Computed values

With RPBE, we obtain for MgCdZn4O6 (Cm) an electron effective mass of 0.18 m₀.